We ran r²SCAN on Li2Mn2OSe2 [I4/mmm, no. 139] and found that its magnetization M is 0.00 μ_B/atom.